First-principles data

At the RPBE//rev-vdW-DF2 level, the reaction Zr(CH3)* + H* → Zr* + CH4* on Al-terminated D023-ZrAl3(110) (remark: this method puts whole depositions too far uphill) shows a reaction energy at infinite separation of the adsorbed species of 0.13 eV.
At the binary-encounter-Bethe (BEB) theory on G0W0 levels//ωB97X-D3(BJ) level, gaseous Rh(OH)3 (name: trihydroxorhodium) (remark: not checked against measurements) shows a total electron-impact ionization cross section at 10 eV of 0.106 Å², a total electron-impact ionization cross section at 12 eV of 0.626 Å², a total electron-impact ionization cross section at 15 eV of 1.89 Å², a total electron-impact ionization cross section at 20 eV of 4.35 Å², a total electron-impact ionization cross section at 30 eV of 7.88 Å² and a total electron-impact ionization cross section at 50 eV of 11.1 Å².
At the r²SCAN+rVV10 level, the previously adsorbate-free (110) face of rutile-structure SnO₂ loaded with 2.3 HBr per square nanometer (1.29 nm² supercell) (remark: sensitive to the slab's thickness) shows a ΔV_vac relative to the unmodified surface, referenced to the bulk-like potential in the slab interior of -0.09 eV.
According to HSE06 on r²SCAN geometries, a Zn atom (bonded to 4 O; to 5 O without the defect; 2.21 Å from the defect) at an O vacancy (charge 0; the missing O was bonded to 1 Ga and 3 Zn; nearest metals Ga at 1.4 Å, Zn at 1.6 Å, Zn at 2.2 Å, Zn at 2.3 Å and Zn at 3.2 Å) in amorphous Ga-Zn-O with Ga:Zn = 1:2 (remark: such values missed their lab check; a learned potential made the glass) has an electric quadrupole interaction constant C_Q(⁶⁷Zn) of -29.8 MHz.
At the transition-state theory on PBEsol level, a single Ni adatom on Pd(100) (remark: the same calculation in r2SCAN+rVV10 missed its lab check on barriers; the prefactor is assumed, and may be tenfold off) shows an exchange rate per path with a surface atom at 25 °C of 11 s⁻¹, an exchange rate per path with a surface atom at 100 °C of 2300 s⁻¹, an exchange rate per path with a surface atom at 250 °C of 1e+06 s⁻¹ and an exchange rate per path with a surface atom at 400 °C of 2.9e+07 s⁻¹.
According to r²SCAN + Landauer transport, Mo at the Al site of the Σ11 (113) symmetric tilt grain boundary about [1-10] in L1₂ Al₃Sc (boundary loaded with 0.9 solute atoms per nm²) (remark: this method missed its lab check on pure metals' clean boundaries; may not be converged) has a segregation-induced change in GB specific resistance of -0.080 fΩ m², an area-normalized resistance of 1.66 fΩ m², a ⟨R⟩, average electron reflection probability of 48.7 % and a conductance per area from the Landauer formula of 0.2935 ×10¹⁵ S/m².
According to harmonic transition-state theory on rev-vdW-DF2, the decomposition of adsorbed cyclo[C(CO)CHCHCHCH] to adsorbed cyclo[CCHCHCHCH] and adsorbed CO on Rh(100) (remark: this method missed its lab check on barriers) has a log10(kf/s⁻¹) at 200 °C of 5.4, a log10(kf/s⁻¹) at 300 °C of 6.8, a log10(kf/s⁻¹) at 400 °C of 7.9, a 300 °C reverse rate constant per site at unit coverages, log10(k/s⁻¹) of 4.6 and a log10 of the reactive sticking probability at 300 °C of 0.0.
According to DD-r²SCAN, Tc on Ge's site in rutile GeO2 (P42/mnm) (net spin 3 μB at charge 0 and 2 μB at charge -1) (remark: such values missed their lab check) has a vertical PL energy, conduction band electron captured by the defect at q = 0 of 0.07 eV, a Franck-Condon photoionization energy for electron release from charge -1 of 1.52 eV, a vertical emission energy for radiative hole capture at charge state -1 of 3.48 eV and a vertical excitation energy from the VBM to the defect level, initial charge state 0 of 4.93 eV.
At the harmonic transition-state theory on r²SCAN+rVV10//rev-vdW-DF2 level, the reaction SiBr2CH3* → SiBrCH3* + Br* on Mo/Si-terminated tetragonal MoSi2(110) (remark: the same calculation in rev-vdW-DF2 missed its lab check on barriers; no saddle, and the path may rise further) shows a log10(kf/s⁻¹) at 200 °C of 11.3, a log10(kf/s⁻¹) at 300 °C of 11.6, a log10(kf/s⁻¹) at 400 °C of 11.8 and a 300 °C reverse rate constant per site at unit coverages, log10(k/s⁻¹) of 11.8.
According to PBEsol on HSE06 geometries, Ge on Ga's site next to Mn on Ga's site in wurtzite GaN (P63mc) (charge +1, spin 2, about C1 symmetry, nucleus: Ge with 4 N at 1.85 to 1.89 Å, part of the defect, 3.24 Å from the atom with the most spin) (remark: the isotropic part lacks core polarization) has an isotropic ⁷³Ge hyperfine constant of -2.87 MHz and an anisotropic ⁷³Ge hyperfine coupling constant b (A∥ = a + 2b) of -0.11 MHz.
According to r²SCAN+rVV10, the band of the scissor of CH2 bonded to C and Zn (one mode per cell) at the reacting site after the step ZnEt2 → ZnEt* + Et* on bare (0001)-oriented Ru (1.0 nm² surface cell) (remark: such values missed their lab check in r2SCAN+rVV10; the product may have lower forms) has a harmonic wavenumber of 1435 1/cm.
At the RPBE level, Zr diffusion along the Σ3 (111)[1-10] symmetric tilt grain boundary in fcc Al (remark: the same calculation in r2SCAN missed its lab check) shows an E(substitutional Zr) − E(most stable Zr state there) of 0.00 eV and a relative stability of the Zr_Al–V_Al pair (energy above the most stable Zr state there) of 0.49 eV.
According to r²SCAN+rVV10, lone calcium adatom on suspended monolayer 1H-MoSe₂ with one Mo and three of its coordinating Se atoms missing, cut from the upper surface (remark: this method missed its lab check; the saddle is unconfirmed) has a penetration transition-state energy vs. free atom of -3.44 eV, an ETS for penetration vs. bulk Ca of -1.20 eV and a relative energy of the pass-through transition state (zero: adatom on pristine sheet) of -2.01 eV.
At the PBEsol level, non-crystalline Ti₄₈Al₁₂O₄₀ (rapidly cooled from the liquid state) (remark: a learned potential made the glass) shows a N(EF) of 0.57 states/(eV atom).
According to r²SCAN molecular dynamics, one impact of a neutral 25 eV F atom on 1L-MoS₂ (projectile launched perpendicular to the surface, aimed to miss one top-layer sulfur atom by 1.44 Å and another by 1.89 Å, 0 K target, depths taken from the highest host atom, negative above it) (remark: one trajectory, not a mean) has a kinetic energy of the target slab 281.6 fs into the simulation of 6.12 eV.
According to rev-vdW-DF2//r²SCAN+rVV10, the etch step (*Si)(*SiH)2SiBr + Br(g) → (*SiH)2SiBr2 + *Si• (Br• breaking the Si-Si back bond) on Si(110), with one H on each top Si atom (1.25 nm² cell) (remark: r2SCAN+rVV10 missed its lab check on barriers; a barrierless path may exist; a lower path may exist; semilocal DFT tends to lower or remove radicals' barriers; the etchant has already bound at the start; the saddle may be that of another motion; without the halogen atom's spin-orbit coupling) has a transition-state energy vs. reactants at infinite separation of -0.53 eV.
At the HSE06 level, Mg on Si's site next to Sc on Si's site in 4H-SiC (P63mc) (in its lowest form at each charge) (remark: the spin is unsure; its two charges lie on unlike sites or axes; not checked against measurements) shows a Fermi level above EV at which the stable charge state changes between +1 and 0, for a hydrostatic volume change of -1.5% of 0.162 eV, a Fermi level above EV at which the stable charge state changes between +1 and 0, for a hydrostatic volume change of +1.5% of 0.157 eV, a thermodynamic transition level ε(+1/0) relative to the valence band maximum under -2% biaxial strain in the (001) plane of 0.002 eV, a thermodynamic transition level ε(+1/0) relative to the valence band maximum under +2% biaxial strain in the (001) plane of 0.110 eV, a CTL (+1/0) from the valence band edge at -1% strain, [100] uniaxial loading, most favourable orientation of 0.084 eV and a CTL (+1/0) from the valence band edge at +1% strain, [100] uniaxial loading, most favourable orientation of 0.133 eV.
At the HISS level, F-decorated O vacancy near the interface of amorphous Al₂O₃ on amorphous SiO₂ (distance from interface 1 into the amorphous SiO₂: 1.7 Å) (remark: one site in one model; a metastable level in HSE06; includes a wider rearrangement of the stack; the same calculation in HSE06 missed its lab check) shows a thermodynamic charge-state transition energy (0/-1) measured from the valence band top of amorphous Al₂O₃ of 4.02 eV.
At the LAK on r²SCAN geometries level, an O atom (of a hydroxyl; neighbours Ga at 1.88 Å (which has 4 O), Ga at 1.94 Å (5 O); H at 0.976 Å; 0.98 Å from the defect) at interstitial H (charge +1; as a hydroxyl; nearest metals Ga at 2.5 Å, Ga at 2.5 Å, Ga at 2.8 Å, Ga at 2.9 Å and Ga at 3.2 Å) in non-crystalline Ga₂O₃ (remark: such values missed their lab check; a learned potential made the glass; includes a lasting rearrangement of the glass; the sign means little, as η is near 1) shows a ¹⁷O quadrupolar coupling constant C_Q of -6.49 MHz and a ηQ of 0.84.
According to r²SCAN, platinum silicide (Pt₂Si) (I4/mmm) (under [100] uniaxial tensile stress) has a ΔV/V0 at 9.7% tensile strain of 2.6 %.
At the rev-vdW-DF2 on r²SCAN+rVV10 geometries level, one Ne atom in amorphous MgAl2O4 (at one cell's lowest site, centred 2.46 Å from the nearest atom of the undisturbed glass, closest contact Ne to O 2.58 Å) (remark: not checked against measurements; a learned potential made the glass) shows a binding energy of the dissolved species in the host (free gas as zero, negative if bound) of 0.45 eV.
According to rev-vdW-DF2, Al(CH₃)₂Cl* dissociation to Al(CH₃)Cl* and CH₃* on Al-precovered, Al-terminated Al₃Ta(110) (17.2 added atoms/nm²) (supercell area of 1.4 nm²) (remark: this method missed its lab check on clean surfaces' barriers) has an activation energy (Ea) relative to the adsorbed reactant state of 0.35 eV and an ETS − E(gas-phase reactant) of -0.57 eV.
At the HSE06 level, the complex formed by Nb substituting for Zr and Sr substituting for Zr in m-ZrO₂ (charge 0, spin 1/2, about C1 symmetry, nucleus: O with 2 Zr at 2.04 to 2.10 Å, 1 O at 2.09 Å and 1 Sr at 2.38 Å, with the most spin) (remark: this charge is never the stable one) shows a smallest-magnitude principal value of the ¹⁷O hyperfine tensor of 30.6 MHz, an oxygen-17 hyperfine interaction tensor eigenvalue with the middle absolute value of 32.5 MHz, a largest-magnitude principal value of the ¹⁷O hyperfine tensor of -231 MHz and an A_iso^core(¹⁷O) of 75.5 MHz.
At the r²SCAN+rVV10 level, a slab of Pca2_1 Hf₀.₅Zr₀.₅O₂(001) in contact on both sides with the Si face of short-circuited CoSi₂(001) electrodes (thickness 8 cation planes, ordered alloy, CoSi₂ (fluorite structure) strained to the film, abrupt single-domain model, P relative to cubic fluorite) (remark: not checked against measurements; the electrode is strained by up to 5.1%) shows an out-of-plane electric field E_film (negative if opposed to the polarization P) of -0.2 MV/cm.